According to r2SCAN+rVV10, an isolated W adatom on a pseudomorphic Ag monolayer on Ru(0001) (remark: not checked against measurements; the adatom is metastable, as it's lower once it enters or rearranges the surface; the added element's arrangement is assumed) has an adatom migration barrier for hopping in the most favorable direction of 0.025 eV.

According to r2SCAN+rVV10, an individual Rh adatom on Rh(111) with a 25% monolayer coverage of O (remark: not checked against measurements; the slab's magnetism may be an artefact; the added element's arrangement is assumed) has an adatom migration barrier for hopping in the most favorable direction of 0.392 eV.

At the r2SCAN+rVV10 level, a single adatom of Cu on Co(0001) with one quarter of its top-layer sites taken by Si (remark: not checked against measurements; the added element's arrangement is assumed) shows an adatom migration barrier for hopping in the most favorable direction of 0.144 eV.

According to DFT-PBEsol, a single Co adatom on 1.5% biaxially tensile-strained Cu(100) (remark: not checked against measurements) has an adatom migration barrier for hopping in the most favorable direction of 0.791 eV and an adatom–surface atom exchange barrier, E_ex of 0.640 eV.

At the DFT-PBEsol level, a single Ru adatom on one layer of pseudomorphic Ag on Mo(110) (remark: not checked against measurements; the clean slab's structure differs between functionals; the added element's arrangement is assumed) shows an adatom migration barrier for hopping in the most favorable direction of 0.377 eV and an adatom–surface atom exchange barrier, E_ex of 0.841 eV.

According to RPBE, one Cu atom adsorbed on two Ta monolayers grown pseudomorphically on W(110) (remark: not checked against measurements; the added element's arrangement is assumed) has an adatom migration barrier for hopping in the most favorable direction of 0.264 eV.

At the RPBE level, a single Zr atom adsorbed on Zr(0001) (remark: the same calculation in r2SCAN+rVV10 missed its lab check on barriers; the slab's magnetism may be an artefact) shows an adatom migration barrier for hopping in the most favorable direction of 0.028 eV.

According to RPBE, a single Si adatom on Ag(111) (remark: the same calculation in r2SCAN+rVV10 missed its lab check on barriers) has an adatom migration barrier for hopping in the most favorable direction of 0.058 eV and an adatom–surface atom exchange barrier, E_ex of 0.370 eV.

At the r2SCAN+rVV10 level, a single magnesium atom on the (111) face of nickel (remark: this method missed its lab check on barriers) shows an adatom migration barrier for hopping in the most favorable direction of 0.043 eV.

According to RPBE, a single platinum atom on the (111) face of aluminum (remark: the same calculation in r2SCAN+rVV10 missed its lab check on barriers) has an adatom migration barrier for hopping in the most favorable direction of 0.102 eV and an adatom–surface atom exchange barrier, E_ex of 0.462 eV.

At the DFT-PBEsol level, a single Pt adatom on Ta(110) (remark: the same calculation in r2SCAN+rVV10 missed its lab check on barriers) shows an adatom migration barrier for hopping in the most favorable direction of 0.671 eV.

According to RPBE, an isolated Cu adatom on a pseudomorphic Pt monolayer on Ir(111) (remark: not checked against measurements; the added element's arrangement is assumed) has an adatom migration barrier for hopping in the most favorable direction of 0.140 eV.

At the HSE06//r2SCAN+rVV10 level, a single Sn adatom on monolayer MoS2 (remark: the same calculation in r2SCAN+rVV10 missed its lab check on barriers; functionals disagree on its spin) shows an adatom migration barrier for hopping in the most favorable direction of 0.177 eV.

According to DFT-PBEsol, an isolated C atom adsorbed on the clean α-Al2O3(0001) surface (remark: the same calculation in r2SCAN+rVV10 missed its lab check on barriers) has an adatom migration barrier for hopping in the most favorable direction of 1.118 eV.